| crystal | symmetry | theory | hole mass (harmonic mean over directions) [m_e] | highest zone-centre vibration of the computed cell [cm⁻¹] |
|---|---|---|---|---|
| ZrSiO4 | I41/amd | PBEsol | 2.355 | 999.0 |